Computed values

LDA predicts that a neutral Zr antisite on the Ni site in D019 ZrNi3 (supercell of 24 atoms, under nickel-rich conditions) (remark: doubtful: it includes the strain energy of another functional's geometry) has a formation energy of 3.49 eV. SevenNet-0 (machine-learned potential) predicts that a neutral Se vacancy in hexagonal NiSe in P63/mmc (32-atom cell, Ni-rich) has a formation energy of 0.49 eV. r2SCAN+rVV10 gives Pt6NiPdSi8 in Cm a density of states within about 0.4 eV of the Fermi level of 0.236 states/eV per atom. PBE gives Li2BiNbO6 in No. 146 a theoretical band gap of 1.57 eV. PBE+D4 gives a (100)-oriented surface of HInO2 in No. 31 (13.3 Å slab) an electron affinity of 4.91 eV. PBEsol predicts that a (001)-oriented surface of PdAu2 in No. 139 (6.0 Å slab) has a work function of 5.33 eV. PBE gives Be10HfZr in P6/mmm an elastic constant C33 of 276.8 GPa, an elastic constant C44 of 161.8 GPa, a highest zone-centre vibration of the computed cell of 715.5 cm⁻¹, an energy of mixing from Be5Zr and Be5Hf in the P6/mmm structure of -0.236 meV/atom, a Poisson's ratio (Hill average) of 0.150 and a longitudinal speed of sound in a polycrystal of 7.682 km/s. RPBE+D3 gives a substitutional Pb impurity at the Ga site in beta-GaN (substitution level 1/16) (remark: doubtful: the moment doesn't fit the electron count, so bands are partly filled on this k-mesh) a net spin moment of the cell of 0.594 μB and a largest spin moment on one atom of 0.075 μB. HSEsol predicts that a sheet of W3SSe5 (remark: doubtful) has an ionization energy of 5.54 eV. PET-MAD-S 1.6 (machine-learned potential) predicts that Zr substituting for Sc (site 1 of 2) in Sc3In2N5 in C2/m (1 in 9) has a substitution energy of 0.17 eV. r2SCAN predicts that a substitutional C impurity at the N site (site 2 of 2) in In3NP2 in No. 6 (substitution level 1/4) has a substitution energy of 2.22 eV. PBE predicts that a (10-10)-oriented surface of Be2GaTi3 in No. 164 (7.3 Å slab) has a density of states within about 0.2 eV of the Fermi level of 1.222 states/eV per atom. PBEsol predicts that the (010) surface of In2GaSb2Bi in Imm2 (6.9 Å film) has a work function of 4.52 eV. PBEsol gives a neutral O vacancy in PtCoO2 in No. 166 (supercell of 28 atoms) a density of states within about 0.4 eV of the Fermi level of 0.363 states/eV per atom. PBE gives LiFeAs in P4/nmm a lattice constant a of 3.782 Å, a lattice constant c of 6.132 Å, a density of 5.214 g/cm³, a mean distance to the nearest neighbour of 2.464 Å and a shortest distance between two atoms of 2.345 Å. In the lab, it shows a = 3.772, c = 6.357 Å (tetragonal). PBEsol gives a substitutional Ga impurity at the Si site in FeSi-type RuSi (substitution level 1/16) a substitution energy of 0.86 eV. HSE06 predicts that CdMg3O4 in No. 115 has a theoretical widest gap near the Fermi level of 3.249 eV and a theoretical gap between filled and empty levels of 3.249 eV. PBEsol gives L12 Ag3Au in No. 221 a bulk modulus of 133 GPa. PBEsol gives a (001)-oriented surface of rock-salt HfN in No. 225 (11.4 Å slab) a theoretical band gap of 0.00 eV. In the lab, bulk HfN (Fm-3m) shows a band gap of 0 eV (a metal, no gap). PBEsol predicts that a (10-10)-oriented surface of 2H-GaAs (10.4 Å slab) has a surface energy of 0.58 J/m2. Experiment gives GaAs (F-43m) a surface energy of 0.76 J/m² ((110) face, fracture surface energy). HSE06@PBE predicts that a (110)-cut slab of InP (approx. thickness 12 Å, Sb instead of the outermost P) has a theoretical smallest direct gap of 1.094 eV. WC predicts that a (11-20)-oriented surface of 2H-SiC (hydrogen-terminated film, 7.7 Å thick) has an ionization energy of 5.16 eV. r2SCAN gives Cd3In2GeO8 in No. 8 (remark: doubtful: it includes the strain energy of another functional's geometry) a formation energy of -1.54 eV/atom. PBEsol predicts that a (100)-oriented surface of Ga3PAs2 in No. 44 (7.9 Å slab) has an electron affinity of 4.11 eV.